4-atom Bi cluster supported on H-covered Ru(0001) (one full layer of H, all in fcc hollows), lowest heaped or upright form / r²SCAN+rVV10 / min. d(Bi–Bi), intracluster: 3.05 Å / min. distance to a surface hydrogen atom: 2.74 Å / q_B(cluster): 0.86 e / total Hirshfeld spin moment of the cluster: 0.0 Bohr magnetons / cluster–support adhesion energy, E_adh (gas-phase cluster fixed in the adsorbed geometry as reference, positive for binding): 3.57 eV